{"compound": "GePt2Si", "space_group": "Pmn21, orthorhombic", "system": "(100)-oriented surface, 3.6 Å thick film", "method": "DFT (PBEsol)", "DOS within ~0.2 eV of E_F [states/eV per atom]": 0.503}
{"compound": "AsFe2Ni2P", "space_group": "R-3m, rhombohedral", "system": "(11-20)-oriented surface, 5.6 Å thick film", "method": "PW91", "DOS within ~0.2 eV of E_F [states/eV per atom]": 0.848, "spin polarization near the Fermi level [%]": -36.86, "maximum local spin moment [μ_B]": 2.256}
{"compound": "AsBi2SbSeTe5", "space_group": "Pm, monoclinic", "method": "PBE+D3(BJ)", "cell volume per atom [Å³ per atom]": 30.5}
{"compound": "Hf3N8Si3", "space_group": "R3, rhombohedral", "system": "neutral N vacancy (next to 2 Si), 28-atom host supercell", "method": "DFT (PBEsol)", "M_tot per cell [μ_B]": 1, "maximum local spin moment [μ_B]": 0.220}
{"compound": "SrMg2Sb2", "space_group": "P-3m1", "system": "Ag substituting for Mg, 1 in 12", "method": "PET-OMat-S (machine-learned potential)", "ΔE_sub [eV]": 1.06}
{"compound": "CuPt-ordered AlInP2", "space_group": "R3m, rhombohedral", "system": "(11-20)-oriented surface, 6.0 Å thick film", "method": "DFT (PBE)", "E_vac − E_VBM [eV]": 5.55}
{"compound": "Ga5In3Se5Te3", "space_group": "P3m1, trigonal", "system": "neutral In-on-Ga antisite (site 2 of 5), 48 atoms per supercell, pure elements as reference", "method": "PBE+D3(BJ)", "formation enthalpy [eV]": 0.06}
{"compound": "S4Se2W3", "space_group": "Cm, monoclinic", "method": "HSE06+D3(BJ)", "calculated direct band gap [eV]": 2.264}
{"compound": "Cd2S2SeZn", "space_group": "I-4m2, tetragonal", "method": "PET-OMat-S (machine-learned potential)", "cell volume per atom [Å³ per atom]": 25.2}
{"compound": "BrCs3I2", "space_group": "P4/mmm, tetragonal", "system": "(110)-oriented surface, 12.5 Å thick film", "method": "DFT (PBEsol)", "electron affinity χ [eV]": 1.44}
{"compound": "NbCr3C4", "space_group": "C2/m", "method": "DFT (PBE)", "cell volume per atom [Å³ per atom]": 9.4}
{"compound": "HgMg3O6Zn2", "space_group": "C2, monoclinic", "system": "(100)-oriented surface, 4.9 Å thick film", "method": "PBE+U+D3(BJ)", "electron affinity χ [eV]": 4.32}
{"compound": "CaAl2Si2", "space_group": "P-3m1", "method": "PBEsol+D3", "E_f [eV per atom]": -0.33}
{"compound": "Ge2O8SiSn", "space_group": "Pm, monoclinic", "method": "MACE-MPA-0+D3(BJ) (machine-learned potential)", "cell volume per atom [Å³ per atom]": 9.8}
{"compound": "VPtSi", "space_group": "F-43m", "system": "(110) surface, 4.1 Å film", "method": "DFT (PBE)", "E_vac − E_F [eV]": 4.54}
{"compound": "MoTaW2", "space_group": "Cmm2, orthorhombic", "system": "(010)-oriented surface, 4.5 Å thick film", "method": "r2SCAN meta-GGA", "calculated bandgap energy [eV]": 0.00}